HSE06-D3(BJ)//r2SCAN+rVV10 predicts that the reaction AlBr* + 2 F* → Al vacancy + AlF2Br(g) at a top Al atom (originally bonded to 3 O and 3 F) on fluorinated α-Al2O3(0001), with 15.3 F per nm² (1.37 nm² cell) (remark: not checked against measurements) has an energy required for desorption of the etch product of 3.57 eV.

HSE06-D3(BJ)//r2SCAN+rVV10 predicts that the reaction AlH* + 2 F* → Al vacancy + AlHF2(g) at a top Al atom (originally bonded to 5 F) on 5-coordinate surface site on α-AlF<sub>3</sub>(01-12) (simulation cell with a 1.92 nm² cross-section parallel to the surface) (remark: not checked against measurements; a state may be metastable) has an energy required for desorption of the etch product of 4.57 eV.